Formula  Space group  Theory  Mean atomic volume [A^3/atom]
La3AcTi4O14  No. 166  r2SCAN+U  13